DFT results

r2SCAN+rVV10 shifted to the HSE06 gap predicts that defect chalcopyrite CdIn2Se4 in I-4 has a calculated excess of the optical onset over the energy gap of 0.04 eV, a direct-transition absorption onset at α = 10 × 10⁴ cm⁻¹ of 2.97 eV, a direct absorption coefficient at 589 nm of 3.6 per μm and an ideal solar cell efficiency η (thickness L = 0.5 μm, direct absorption) of 24.2 %.
r2SCAN+rVV10 shifted to the HSE06 gap predicts that Ba₃NBr₃ in C2/m, No. 12 has a calculated excess of the optical onset over the energy gap of 0.44 eV, a direct-transition absorption onset at α = 10 × 10⁴ cm⁻¹ of 3.60 eV, a direct absorption coefficient at 589 nm of 0.00 per μm and an ideal solar cell efficiency η (thickness L = 0.5 μm, direct absorption) of 5.1 %.
r2SCAN+rVV10 shifted to the HSE06 gap predicts that Rb₂PdSe₁₆ in P4̄b2, No. 117 has a calculated excess of the optical onset over the energy gap of 0.25 eV, a direct-transition absorption onset at α = 10 × 10⁴ cm⁻¹ of 2.03 eV, a direct absorption coefficient at 589 nm of 15 per μm and an ideal solar cell efficiency η (thickness L = 0.5 μm, direct absorption) of 22.5 %.
r2SCAN+rVV10 shifted to the HSE06 gap gives Cs₂N₂Te in R3̄m, No. 166 a calculated excess of the optical onset over the energy gap of 0.19 eV, a direct-transition absorption onset at α = 10 × 10⁴ cm⁻¹ of 2.57 eV, a direct absorption coefficient at 589 nm of 0.00 per μm and an ideal solar cell efficiency η (thickness L = 0.5 μm, direct absorption) of 10.3 %.
r2SCAN+rVV10 shifted to the HSE06 gap gives RbNiPaSe₃ in Cmcm, No. 63 a calculated excess of the optical onset over the energy gap of 0.08 eV, a direct-transition absorption onset at α = 10 × 10⁴ cm⁻¹ of 1.84 eV, a direct absorption coefficient at 589 nm of 29 per μm and an ideal solar cell efficiency η (thickness L = 0.5 μm, direct absorption) of 30.6 %.
r2SCAN shifted to the HSE06 gap gives FeAsP in P2/m, No. 10 a calculated excess of the optical onset over the energy gap of 0.56 eV, a direct-transition absorption onset at α = 10 × 10⁴ cm⁻¹ of 2.13 eV, a direct absorption coefficient at 589 nm of 8.9 per μm and an ideal solar cell efficiency η (thickness L = 0.5 μm, direct absorption) of 16.9 %.
r2SCAN+rVV10 shifted to the HSE06 gap gives IrAsS₄ in C2/m, No. 12 a calculated excess of the optical onset over the energy gap of 0.68 eV, a direct-transition absorption onset at α = 10 × 10⁴ cm⁻¹ of 1.95 eV, a direct absorption coefficient at 589 nm of 15 per μm and an ideal solar cell efficiency η (thickness L = 0.5 μm, direct absorption) of 14.3 %.
r2SCAN+U shifted to the HSE06 gap gives V₃O₂(BO₃) in P2₁2₁2, No. 18 a calculated excess of the optical onset over the energy gap of 0.03 eV, a direct-transition absorption onset at α = 10 × 10⁴ cm⁻¹ of 1.31 eV, a direct absorption coefficient at 589 nm of 7.0 per μm and an ideal solar cell efficiency η (thickness L = 0.5 μm, direct absorption) of 31.6 %.